r2SCAN meta-GGA gives the (110) surface of MnFe3PtB4 in P42mc a work function Φ of 5.0 eV.

r²SCAN+rVV10 predicts that AsIn$_2$Se$_6$V in P2$_1$/m (remark: the magnetic order is undecided) has a net magnetization of 0.2 μ_B/atom.

r2SCAN meta-GGA predicts that N$_3$TiW in C2/m (spin-unpolarized) has a density of 8.89 g/cm³ and a cohesive energy of 6.44 eV atom⁻¹.

HSE06 hybrid DFT gives Hg$_2$O$_2$Rb in C2/m a calculated minimum direct band gap of 2.08 eV and a calculated E$_g$ (with SOC) of 1.94 eV.

r2SCAN meta-GGA predicts that Ga2RuO6 in Pna21 has a density of 5.49 g/cm³, an energy above the convex hull of competing phases of 71 meV/atom and a cohesive energy of 4.72 eV atom⁻¹.

HSE06 hybrid DFT gives Y2WMoN6 in Fm-3m a calculated bandgap energy of 0.0 eV.

r2SCAN meta-GGA predicts that NbO$_3$Y in Pma2 has a ΔH$_f$ of -3.3 eV atom⁻¹.

r2SCAN meta-GGA predicts that Cu$_3$GaMg$_2$O$_8$ in P4$_3$32 has a modulus of rigidity of 71 GPa and a modulus of elasticity in tension of 188 GPa.

r2SCAN meta-GGA predicts that BaCuO$_3$Y in Pnma has a volume per atom of 18 Å³/atom.

r2SCAN meta-GGA predicts that BFe$_9$ in P6$_3$/mmc has a largest atomic magnetic moment of 2.78 μB, a spontaneous magnetization of 2.37 T, an abs(P(E$_F$)) of 21 % and an energetic preference for ferromagnetism over the lowest-lying alternative ordering of 63 meV per magnetic atom.

r2SCAN meta-GGA predicts that FeS$_6$Ti$_3$ in P$\bar{3}$1c has a net magnetization of 0.2 μ_B/atom. Experimentally, FeS6Ti3 (phase not stated) has a saturation moment per atom of 0.21 μB (saturation moment, per intercalated metal atom).

r2SCAN meta-GGA gives NiTi$_3$Y$_2$ in R$\bar{3}$m a calculated bandgap energy of 0.0 eV.

DFT (PBEsol) gives MnNb$_{15}$O$_{11}$ in P4/mmm a bulk modulus of 242 GPa.

r2SCAN meta-GGA gives IrMnTi$_2$ in Fm$\bar{3}$m a ΔH$_f$ of -0.7 eV atom⁻¹.

r²SCAN+rVV10 gives IrMo3Te5 in P-1 a net magnetization of 0.0 μ_B/atom.

r2SCAN meta-GGA gives the (10$\bar{1}$3) face of CrMn$_3$TiZr in P6$_3$mc a surface energy per unit area of 2.0 J m-2.

r2SCAN meta-GGA predicts that SiY$_2$ in I4/mmm (remark: the magnetic order is undecided) has a largest atomic magnetic moment of 0.12 μB, a spontaneous magnetization of 0.07 T, an abs(P(E$_F$)) of 16 % and an energetic preference for ferromagnetism over the lowest-lying alternative ordering of 3 meV per magnetic atom.

r²SCAN+U predicts that CaNiO$_4$Sc in P2$_1$2$_1$2$_1$ has a ΔH$_f$ of -2.7 eV atom⁻¹.

r²SCAN+rVV10 predicts that zinc-blende CSn has a calculated minimum direct band gap of 1.00 eV.

r²SCAN+rVV10 gives BiNbO3 in P21 a density of 7.26 g/cm³, an energy above the convex hull of competing phases of 106 meV/atom and a cohesive energy of 5.78 eV atom⁻¹.

r2SCAN meta-GGA gives F$_6$RaSi in F$\bar{4}$3m a volume per atom of 17 Å³/atom.

r²SCAN+rVV10 predicts that In$_4$PbTe$_3$ in I4/mcm has a net magnetization of 0.0 μ_B/atom.

r²SCAN+rVV10 predicts that ClF$_3$Tc in Pc has a largest atomic magnetic moment of 1.50 μB, a spontaneous magnetization of 0.00 T and an energetic preference for ferromagnetism over the lowest-lying alternative ordering of -13 meV per magnetic atom.

r²SCAN+rVV10 gives NiTe$_4$Ti in P2$_1$/m a volume per atom of 26 Å³/atom.